According to HSE06 ΔSCF on r2SCAN+rVV10 geometries, a surface O atom (bonded to Si, and to Hf of the adsorbate; 0.4 Å below the adsorbate-free surface's top heavy atom) beside the adsorbed product of the step O-Hf(NEtMe)3* + glycol → O-Hf(NEtMe)2(OCH2CH2OH)* + HNEtMe (earlier: Hf(NEtMe)4 binds at O-H and loses NEtMe as HNEtMe) on α-cristobalite SiO2(101) with 4.9 single silanols per nm² (coverage 0.61 per nm²) (remark: its lab check passed, but had no case like this; the product may have lower forms) has a core-level O 1s binding energy (from the vacuum level of the adsorbate-free surface, calibrated to one measured line) of 536.36 eV and a core-level O 1s binding-energy shift (relative to the substrate's own line) of -1.60 eV. According to PBEsol ΔSCF on r2SCAN+rVV10 geometries, a surface O atom (bonded to 3 Hf; 1.7 Å below the surface's top heavy atom; one of 4 alike) of fluorinated monoclinic HfO2(001), with 7.6 bridging F per nm² (remark: its lab check passed, but had no case like this; one of several forms of this termination; the surface is metastable, as it has a lower form) has a core-level O 1s binding energy (from the vacuum level, calibrated to one measured line) of 536.46 eV and a core-level O 1s binding-energy shift (relative to the substrate's own line) of -0.06 eV. According to r2SCAN ΔSCF on r2SCAN+rVV10 geometries, a surface O atom (bonded to H, and to P of the adsorbate; donating an H bond to O; 2.2 Å above the adsorbate-free surface's top heavy atom) beside reacted PF5 (split into F4HOP (with OH from the slab, with no bond to the surface) and F (on Al)) on hydroxylated α-Al<sub>2</sub>O<sub>3</sub>(0001) surface with 15.3 bridging OH groups per nm² (coverage 0.73 per nm²) (remark: its lab check passed, but had no case like this; other products may be lower) has a core-level O 1s binding energy (from the vacuum level of the adsorbate-free surface, calibrated to one measured line) of 537.82 eV, a core-level O 1s binding-energy shift (relative to the substrate's own line) of 3.58 eV, an initial-state part of the O 1s shift (relative to the substrate's own line) of 2.45 eV and a final-state (screening) part of the O 1s shift (relative to the substrate's own line) of 1.13 eV.